Simulation summary

MACE-MPA-0 (machine-learned potential) gives Ti2CuAl3 [R-3m] a wavenumber of the lowest-lying optical phonon at the Brillouin zone centre (negative if imaginary) of 91.47 cm⁻¹. DFT-r2SCAN predicts that FrLiCuPo₂ [I-4m2] has a wavenumber of the lowest-lying optical phonon at the Brillouin zone centre (negative if imaginary) of 44.03 cm⁻¹. DFT-r2SCAN gives dicalcium nitride hydride (Ca₂NH) [R3m] a theoretical Eg^dir of 2.334 eV. DFT-PBEsol predicts that Ag₂SnPbBr₆ [Cm] ((001)-plane biaxial strain: +2%) has an average volume per atom of 35.5 Å3/atom. BEEF-vdW predicts that MgAuZn₂ [I4/mmm] has an average volume per atom of 16.9 Å3/atom. DFT-PBEsol gives barium hexafluoropalladate(IV) (BaPdF₆) [Fm-3m] a polycrystalline Poisson's ratio ν (Hill average) of 0.350. rev-vdW-DF2 predicts that BeTe [P-3m1] (remark: doubtful: two programs disagree under rev-vdW-DF2) has a lattice thermal conductivity in the c direction at 300 K of 2.126 W/mK. DFT-PBEsol predicts that Ruddlesden-Popper Ba2ZrO4 [I4/mmm] (at 9 GPa) has a theoretical band gap of 2.99 eV. DFT-r2SCAN gives Hf₂Zr₂CN₃ [Pmmm] an electrical resistivity at 300 K of 15.5 μΩ cm. HSEsol predicts that CsK₂P [Fm-3m] has a theoretical Eg^dir of 1.813 eV. evGW0@r2SCAN predicts that Li2HgSe [Fm-3m] has a theoretical band gap of 0.20 eV. HSE06+D3(BJ) predicts that titanium(I) fluoride (TiF) [R-3m] (under an applied pressure of 3 GPa) has a density of electronic states g(E) within roughly 0.2 eV on either side of the Fermi level of 0.211 states/eV per atom and an average vF of 1.412 10⁵ m/s. EAM (force field) gives CuPt-type PdAg an average volume per atom of 15.7 Å3/atom. r2SCAN+D3(BJ) gives Sr₄AsBiO [I4mm] (at the lattice parameters of Sr₄PBiO) a theoretical Eg^dir of 1.486 eV. DD-RSH-CAM predicts that SrGaH5 [P21] (on the lattice of BaGaH5) has a theoretical Eg^dir of 5.437 eV. rSCAN predicts that LiCdSeCl [R3m] (at the lattice parameters of LiMgSeCl) has a theoretical Eg^dir of 2.056 eV.